Compound; Symmetry; Case; Theory; Remark; Result
FI2KSn; P2_1/m; -; r²SCAN+D3(BJ); doubtful; m_e* 0.81 m_e
15R-SiC; R3m; at 20 GPa; r2SCAN meta-GGA; -; (V − V_0)/V_0 -7.312 %
La3Sb2Te; P-3m1; constrained to the Y3Sb2Te lattice; HSE06 hybrid DFT; -; electronic density of states near the Fermi level (within about 0.2 eV) 0.270 states/eV per atom
Cd2HgS2Te; P3m1; -; r2SCAN meta-GGA; without LO-TO splitting; highest phonon wavenumber at q = 0 (without LO–TO splitting) 285 cm^-1
Mg-Ti-Ru-Ir compound MgTiRuIr; F-43m; ε_biax = -2% in the (111) plane; HSE06 hybrid DFT; -; lowest optical phonon frequency at Γ (imaginary shown as negative) 179.6 cm^-1
titanium ruthenium germanide (TiRu2Ge); P4/mmm; -; r2SCAN meta-GGA; doubtful: the k-mesh, or the interpolation on it, may be too coarse; "linear thermal expansivity normal to the c-axis at 300 K 6.316 10⁻⁶/K; linear thermal expansion coefficient parallel to the c axis at 300 K 9.948 10⁻⁶/K"
AgCuGeHgSe4; I-4; -; GGA-PBEsol; -; "elastic tensor component C44 26.76 GPa; VRH Poisson's ratio 0.362; polycrystalline longitudinal sound velocity 3.630 km/s; polycrystalline transverse sound velocity 1.688 km/s; θ_D from the mean sound velocity 195.7 K"
Ca-Rh-Ga compound CaRhGa3; I4mm; -; DFT-LDA; -; electronic density of states near the Fermi level (within about 0.2 eV) 0.495 states/eV per atom